crystal, case, theory, remark, net Ir growth per cycle (200 °C) [atoms/nm²]
Ir thermal ALD on Ir(111) with Ir(C₂H₄)₂(acac) as precursor and NH₃ as co-reactant, "doses: 10 Pa for 2 s then 100 Pa for 10 s, with 5 s purges, acac: acetylacetonate", a mean-field microkinetic model on rev-vdW-DF2 (worse than guessing on published processes), "this model missed its lab check; the model has no sink for the precursor's carbon, so any that stays limits growth; no growth of Ir, with solid C favoured; that may be false, as this functional puts deposition too far uphill", 0.00